Computed values

When BaSeF₆ (C2, no. 5) is calculated with HSE12s, the optical absorption threshold at 10 per micron is 5.950 eV, the reflectance at 589 nm is 7.096 %, the 589 nm refractive index is 1.726, the k (589 nm) is 0.000, the 193 nm refractive index is 1.938 and the k (193 nm) is 1.018. When PtCoNi (P3m1, no. 156) is calculated with r²SCAN, the elastic stiffness c13 is 142.1 GPa, the elastic stiffness c33 is 340.2 GPa, the elastic stiffness c44 is 38.60 GPa, the largest local spin magnetic moment μ_spin is 2.109 μB, the ν_H is 0.360 and the longitudinal wave velocity of the polycrystalline aggregate is 4.847 km s⁻¹. When HfRh₄Cu₂Si (P4/mmm, no. 123) is calculated with MACE-MPA-0 (machine-learned potential), the isotropic shear modulus μ (Hill approximation) is 76.70 GPa, the polycrystalline Young's modulus (Hill) is 205.9 GPa, the elastic stiffness c11 is 319.3 GPa, the elastic stiffness c12 is 145.1 GPa, the elastic stiffness c13 is 196.3 GPa and the elastic stiffness c33 is 244.0 GPa. When Mg₂Cd₂S₂SeTe (Amm2, no. 38) is calculated with GGA-PBEsol, the average volume per atom is 26.8 Å3/atom. When Mn3FeCo2Ni6 (Pmm2) (-1% biaxial strain in the (001) plane) is calculated with HSE, the DOS within ~0.4 eV of E_F is 0.343 states/eV per atom, the spin polarization near E_F is -47.22 % and the largest local spin magnetic moment μ_spin is 3.724 μB. We ran MACE-MPA-0 (machine-learned potential) on W2Nb2C3 (C2/m) (remark: without LO-TO splitting) and found that its highest optical phonon frequency at Γ is 597 cm^-1. When HfFe2Al (Pm-3m) is calculated with TM (remark: doubtful), the spin polarization near E_F is -8.69 %. We ran GGA-PBEsol on FePtZnCu (I4̄m2, no. 119) and found that its net magnetic moment μ is 0.73 Bohr magnetons per atom.